Calculations on S vacancy in 8H-ZnS in P63mc (site 2b at 1/3 2/3 0.47, in the growth that favours it most) with r2SCAN with HSE06 band edges (remark: further charges may be stable) yield a formation energy at the VBM for charge state +2 of -1.21 eV, a formation energy at the VBM for charge state +1 of 0.84 eV, a formation energy at the VBM for charge state 0 of 2.01 eV, a formation energy at the VBM for charge state -1 of 4.95 eV and a formation energy at the VBM for charge state -2 of 7.88 eV.
With r²SCAN, we obtain for Al on In's site next to Mg on In's site in bixbyite In2O3 in Ia-3 (remark: the host may rearrange around Al_In–Mg_In(+1)) an association energy (positive if bound) for Al(In)⁺¹ + Mg(In)⁰ → (Al(In)-Mg(In))⁺¹ of 0.24 eV.